Calculated properties

Task: estimate the PET-OMat-S+D3(BJ) (machine-learned potential) result for ordered InSe0.5S0.5 (R3m, No. 160) (remark: without LO-TO splitting).
Answer: top zone-centre optical mode 260 cm-1

Q: What does r²SCAN+D3(BJ) give for CBr2Se4 (Pna2_1, No. 33) (pressure: 1.5 GPa) (remark: without LO-TO splitting)?
A: The top zone-centre optical mode is 904 cm-1.